Calculated properties

crystal  case  method  remark  stable charge across the gap of InAs [e]
O monovacancy near the interface of Al<sub>2</sub>O<sub>3</sub>-capped, In-terminated InAs(001)  (1 Al, 2 In)-coordinated site in InAs, d = 0.2 Å from interface 2, lower cation-terminated (001) face in contact with Al<sub>2</sub>O<sub>3</sub>  HSE06 hybrid DFT  one site in one model; shallow levels aren't counted; includes a wider rearrangement of the stack  2